The As_Se defect in Pb3S2Se [P-3m1, no. 164] (1 out of 4) was studied in MACE-MPA-0 (machine-learned potential), where its substitution energy equals 1.50 eV.